formula & symmetry & system & functional & remark & result \\
\hline
RhCuRb₂Br₆ & P3̄m1 & - & r2SCAN, of the electrons alone & - & birefringence 0.313; refraction index 2.231 \\
BiCsSe₂ & R3̄m & - & DD-RSH-CAM with spin-orbit coupling & - & theoretical smallest vertical gap relative to the band gap Eg, both from DD-RSH-CAM 0.34 eV \\
Sm₃GeC & Pm3̄m & - & r2SCAN meta-GGA & - & ρ_calc 7.37 g/cm³; DOS at EF 0.375 per eV per atom \\
aluminum vanadate & I4₁/a & - & r2SCAN meta-GGA & - & ρ_calc 3.30 g/cm³; formation energy ΔEcp relative to the most competing phases 185 meV per atom; cohesion energy 5.94 eV/atom \\
Zr₂GaLu₃F₂₀ & Pmn2₁ & - & r2SCAN meta-GGA & - & theoretical bandgap energy 6.3 eV \\
Ti2Cu & I4/mmm & - & r2SCAN meta-GGA & - & ρ(300 K) 27 μΩ cm \\
orthorhombic PdS2 & Pbca & - & r2SCAN, of the electrons alone, at long wavelengths & - & refraction index 3.343; birefringence 1.467 \\
NaSnN & P63mc & - & an optimally tuned hybrid (PBE-based) & - & tuned short-range exact-exchange admixture 13.3 %; quadratic spread of the Wannier function used to tune the functional 3.34 Å² \\
Cs2LiVS4 & Fddd & - & r2SCAN meta-GGA & - & ΔEf -1.4 eV/atom \\
LiCu5Be(BF4)F12 & P1 & - & PBEsol+U, of the electrons alone, at long wavelengths & - & birefringence 0.074 \\
Ga4GeSiS4 & R3m & - & r2SCAN+D4 & - & net magnetic moment μ 0.0 μB/atom \\
Pb₂Na₂O₃ & C2/c & - & r2SCAN meta-GGA & - & electron DOS mass 1.44 mₑ; electron effective mass in the lightest direction 0.42 mₑ; electron effective mass in the heaviest direction 2.67 mₑ; energy separation to the next conduction band at the CBM 0.79 eV; hole DOS mass 5.83 mₑ; mh* along the lightest direction 2.38 mₑ \\
In₇HoNa & P4/mmm & - & r2SCAN meta-GGA & - & ΔEf -0.3 eV/atom \\
Ni₂BaRaO₆ & P6̄m2 & - & Slack's formula on r2SCAN+U's elastic constants & - & Slack-model lattice thermal conductivity κL at room temperature 1.3 W/m·K \\
GeMoO₄ & I4₁/a & - & r2SCAN meta-GGA & - & CBM effective mass 0.96 mₑ \\
PbNaOBr & P4/nmm & - & r2SCAN+rVV10 & - & cell volume per atom 24 Å^3/atom \\
LuPdGe & P-62m & - & r2SCAN meta-GGA & - & fraction of incident solar radiation absorbed by a flat surface 51 %; plasmonic quality factor −ε1/ε2 at 633 nm 0.00; reflectivity at 633 nm 42 %; daylight transmittance at a film thickness of 10 nm 36 % \\
PdRb₂As₂ & Cmcm & temperature: 600 & self-consistent phonons (a learned potential corrected by r2SCAN+rVV10, on DFT's structure as the potential relaxed it when warm) & - & lowest temperature of dynamical stability from SCPH with an r2SCAN-corrected MLIP 0.0 K \\
Cu₂Si₃P₅ & C2 & - & r2SCAN meta-GGA & - & net magnetic moment μ 0.0 μB/atom \\
SnTl₄Se₃ & I4cm & - & HSE06 with spin-orbit coupling & - & Eg (HSE06+SOC) 0.48 eV; valence-band-edge spin splitting calculated with HSE06 0.000 meV; Rashba parameter at the valence band maximum (HSE06) 0.02 eV Å; HSE06 spin-splitting energy ΔE at the CBM 20 meV; Rashba parameter at the conduction band minimum (HSE06) 0.51 eV Å; proportion of conduction band edge spin polarization along one axis, HSE06 hybrid functional 50 % \\
Sc₂CaTe₂Br₄ & C2/m & - & r2SCAN meta-GGA & - & ρ_calc 3.95 g/cm³; formation energy ΔEcp relative to the most competing phases 30 meV per atom; cohesion energy 4.08 eV/atom \\
ZrLi₂TeO₆ & R3 & - & HSE06 hybrid DFT & - & net magnetic moment μ 0.0 μB/atom \\
CdSrSbP & P4/nmm & - & r2SCAN+rVV10 & - & net magnetic moment μ 0.0 μB/atom \\
VAuCu₂Se₄ & P4̄2m & - & r2SCAN meta-GGA & - & net magnetic moment μ 0.0 μB/atom \\
potassium dichloroiodate & Pa3̄ & - & DD-RSH-CAM with spin-orbit coupling & - & theoretical bandgap energy 4.9 eV \\
Rb2ThCl6 & P-3m1 & - & r2SCAN+rVV10 & - & net magnetic moment μ 0.0 μB/atom \\
ScTeI & F-43m & - & G0W0@r2SCAN (with r2SCAN's spin-orbit coupling added) & - & theoretical minimum direct band gap (G0W0+SOC) 2.08 eV; theoretical G0W0+SOC direct–fundamental gap difference 0.00 eV \\
Na₂GeSe₃ & Cmc2₁ & - & r2SCAN+rVV10 & - & cell volume per atom 28 Å^3/atom \\
AlNaSiTe₄ & I4̄ & - & HSE06 hybrid DFT & - & theoretical bandgap energy 2.1 eV \\
FeBa₂IO₆ & Fm3̄m & - & r2SCAN meta-GGA & the magnetic order is undecided & net magnetic moment μ 0.0 μB/atom \\
Au₃Ba₂K & P3̄m1 & wavelength: 633, thickness: 10 & PBE, for the best-conducting or the mean polarisation & - & lowest plasmon excitation energy (polarization-averaged or polarized along the best-conducting direction) 8.65 eV \\
Al₂ZnSc & P4/mmm & - & anisotropic Eliashberg theory in r2SCAN & - & superconducting transition temperature from anisotropic Eliashberg theory with the r2SCAN functional 0.0 K \\